* carbon dioxide (CO2) (R-3c, no. 167): LDA electron band mass 0.74 m_e
* WRhCoCu (F-43m): MACE-MPA-0 (machine-learned potential) heat of formation 0.08 eV per atom
* Sr3Ge2O7 (I4/mmm, no. 139), -3% [110] uniaxial strain: r²SCAN electron band mass 0.37 m_e
* MnFe2Co4Pt2 (P3m1, no. 156): PET-OMat-S (machine-learned potential) shear modulus (VRH average) 33.50 GPa, VRH Young's modulus 93.94 GPa, elastic constant C11 264.3 GPa, elastic constant C12 89.38 GPa, elastic constant C13 105.1 GPa, elastic constant C33 317.1 GPa
* Fe3Co2Pt4Ni3 (P2/m): EV93 density of states N(E) averaged over approximately EF ± 0.4 eV 0.684 states/eV per atom, spin polarisation near the Fermi level -44.92 %, largest local magnetic moment (spin contribution) 3.040 Bohr magnetons
* KNaZnCdBiSb (P3m1, no. 156): WC density of states N(E) averaged over approximately EF ± 0.2 eV 0.083 states/eV per atom
* Rb3K2LiSb2 (R-3m): GGA-PBEsol electron band mass 0.13 m_e
* Sn7SSe4Te2 (R-3m, no. 166): r²SCAN density 6.030 g/cm3, mean nearest-neighbour distance 3.020 Å, cell length a 4.309 Å, c lattice constant 73.66 Å, Sn-site bond length averaged over the 6 nearest neighbours 3.046 Å
* Ga4PAsSb2 (Amm2, no. 38), under 1.5 GPa pressure: SevenNet-0 (machine-learned potential) volume 25.1 Å^3/atom
* niobium disulfide (NbS2), 2D sheet, uniaxially strained in-plane by -1%, normal to a shortest lattice vector: GFN1-xTB (tight binding) density of states N(E) averaged over approximately EF ± 0.2 eV 1.152 states/eV per atom, strain energy per atom 0.250 meV/atom, uniaxial stress (tension positive) -0.409 N/m
* NbSe2Cl2, 2D sheet, uniaxially strained in-plane by +1%, normal to a shortest lattice vector: r²SCAN E_vac − E_VBM 5.50 eV
* RuSn2 (I4/mcm), -2.4% uniaxial strain along [100]: PBEsol+SOC density of states N(E) averaged over approximately EF ± 0.2 eV 0.622 states/eV per atom
* Ca8Pt (Fm-3m): LDA (remark: doubtful) density of states N(E) averaged over approximately EF ± 0.2 eV 1.016 states/eV per atom
* WAl8 (I4/mmm, no. 139): GGA-PBEsol volume 15.7 Å^3/atom
* PZT 50/50 (Pb2ZrTiO6) (P4mm, no. 99): GGA-PBEsol volume 13.4 Å^3/atom
* CaLaAg (I4mm, no. 107): WC density of states N(E) averaged over approximately EF ± 0.2 eV 1.255 states/eV per atom, mean carrier speed at the Fermi energy 2.898 10⁵ m/s